Formula	Case	Functional	Remark	(+2/+1) charge transition level above the VBM of amorphous Al$_2$O$_3$ [eV]
an O vacancy with added H near the interface of amorphous Al2O3 on amorphous SiO2	1.2 Å into the amorphous Al2O3 from interface 1	TASK	one site in one model; one charge is only metastable; the glass itself may hold the carrier; the passivant doesn't stay bonded at the defect; its depth differs with its charge; the same calculation in HSE06 missed its lab check	-0.46